Calculated properties

rev-vdW-DF2 run on bismuth telluride (Bi2Te3), freestanding sheet, bilayer, one layer rotated by 180°, Te over deeper-lying Te (remark: doubtful) finished: electron affinity = 4.5 eV
HSEsol run on SnO2, sheet, two layers, parallel, O over O finished: electron affinity = 5.7 eV
PBE+D3 run on BiSbSTe2, sheet, two layers, turned 180°, Te over S (remark: doubtful) finished: electron affinity = 4.3 eV
DFT (LDA) run on GeBi2SeTe3, sheet (remark: doubtful) finished: electron affinity = 4.4 eV